First-principles data

DFT-LDA predicts that trigonal In$_{2}$AlP$_{2}$As(11-20) (space group P3m1) (4.1 Å thin film) has an E$_{vac}$ − E$_{CBM}$ of 3.93 eV.
DFT (PBEsol) gives carbon at the boron position (CB) in rhombohedral ScRh$_{3}$B (space group R-3m) (1 out of 7) a DOS near E$_{F}$ (about ±0.4 eV) of 0.495 states/eV per atom.
HSE06 hybrid DFT predicts that a neutral Ga vacancy (site 4 of 5) in Ga5AlP3Sb3 (space group P3m1) (36-atom cell) has a total spin moment m$_{s}$ of the cell of 1 Bohr magnetons and a maximum site-projected spin moment of 0.265 Bohr magnetons.
rev-vdW-DF2 predicts that a nanosheet of α-PbO (1-layer-thick film) has a cleavage energy E$_{cl}$ of 0.28 J m-2.
PBE+D3 predicts that tellurium at the iodine position (TeI) (next to 2 Cd) in tetragonal ordered Cd$_{0.5}$Hg$_{0.5}$I$_{2}$ (space group P-4m2) (12.5% Te-doped) has a calculated width of the largest electronic gap close to E$_{F}$ of 0.813 eV and a calculated occupied-unoccupied gap of 0.164 eV.
DFT (PBE) gives tetragonal IrRhNiAl$_{3}$(110) (space group P4mm) (8.4 Å thin film) a γ$_{surf}$ of 1.70 J m-2.
rVV10 predicts that a nanosheet of 2H-PbI$_{2}$ (space group P-3m1) (2 ML) has an E$_{vac}$ − E$_{CBM}$ of 4.05 eV.
DFT-LDA gives a nanosheet of ordered MoSe$_{0.5}$S$_{0.5}$Te a hole effective mass (harmonic mean over directions) of 1.851 m_e.
LAK gives arsenic at the tellurium position (AsTe) in cubic K$_{4}$SnTe$_{4}$ (space group P-43m) (25% As-doped) a total spin moment m$_{s}$ of the cell of 1 Bohr magnetons and a maximum site-projected spin moment of 0.377 Bohr magnetons.
DFT (PBEsol) predicts that oxygen at the nitrogen position (ON) (site 2 of 4) in trigonal ordered In$_{0.75}$Ga$_{0.25}$N (space group P3m1) (1 out of 16) has a calculated occupied-unoccupied gap of 0.000 eV.
DFT (PBEsol) gives tetragonal ScMo$_{2}$Ga$_{4}$(101) (space group I4/mmm) (12.3 Å thin film) a DOS near E$_{F}$ (about ±0.2 eV) of 0.421 states/eV per atom.
r2SCAN meta-GGA gives a neutral Cl vacancy in K2PtCl4 (space group P4/mmm) (28-atom cell) an average outward displacement of the defect's nearest neighbors of 0.005 angstrom and a largest atomic shift in the host crystal of 0.157 angstrom.
r2SCAN meta-GGA predicts that hexagonal VSi$_{2}$(0001) (12.6 Å thin film) (remark: doubtful: it includes the strain energy of another functional's geometry) has a γ$_{surf}$ of 2.09 J m-2.
SevenNet-l3i5+D3(BJ) (machine-learned potential) predicts that trigonal Mg$_{3}$Zn$_{2}$CdS$_{3}$Se$_{3}$ (space group P31m) has a polycrystalline transverse sound velocity of 2.065 km s⁻¹ and a θ$_{D}$ from the mean sound velocity of 242.0 K.
RPBE gives rhombohedral ordered Hg$_{0.8}$Zn$_{0.2}$Se(11-20) (space group R3m) (8.5 Å thin film) (remark: doubtful: it includes the strain energy of another functional's geometry) a γ$_{surf}$ of 0.10 J m-2.
PET-OMat-S (machine-learned potential) predicts that a neutral tellurium vacancy (VTe) (next to 1 Cd and 3 Zn) in rhombohedral ordered Zn$_{0.5}$Cd$_{0.5}$Te (space group R3m) (28-atom supercell, elemental reference states) has a formation energy E$_{f}$ of 2.47 eV.
HSE06 hybrid DFT gives a nanosheet of monoclinic ThTe$_{3}$ (space group P2$_{1}$/m) (2 ML) an ionization potential (IP) of 5.92 eV.
HSE06@PBE gives monoclinic GaAlNP(010) (space group Cm) (3.5 Å thin film) an ionization potential (IP) of 6.43 eV.
SCAN predicts that indium at the cadmium position (InCd) in cubic Li$_{2}$CdPd (space group Fm-3m) (25% In-doped) (remark: doubtful) has a DOS near E$_{F}$ (about ±0.4 eV) of 0.264 states/eV per atom.
WC gives orthorhombic Hf$_{2}$TiC$_{3}$(010) (space group Immm) (9.0 Å thin film) a work function Φ of 4.06 eV.
DFT (PBE) predicts that monoclinic ordered In$_{0.6}$Al$_{0.4}$P$_{0.6}$As$_{0.4}$(010) (space group Cm) (8.2 Å thin film) has an ionization potential (IP) of 5.18 eV.
SevenNet-l3i5 (machine-learned potential) predicts that a neutral Na vacancy in antifluorite Na2S (space group Fm-3m) (48-atom cell, S-rich) has a formation energy E$_{f}$ of 0.11 eV.
DFT (PBE) gives bismuth at the silicon position (BiSi) (site 1 of 2) in trigonal ordered Ba$_{0.5}$Sr$_{0.5}$Si$_{2}$ (space group P-3m1) (1 out of 16) a DOS near E$_{F}$ (about ±0.4 eV) of 0.278 states/eV per atom.
PBE+D3(BJ) predicts that theta-Al$_{2}$O$_{3}$(100) (11.5 Å thin film) has an E$_{vac}$ − E$_{CBM}$ of 2.62 eV. In the lab, Al2O3 (phase not stated) shows an electron affinity of 1.92 eV.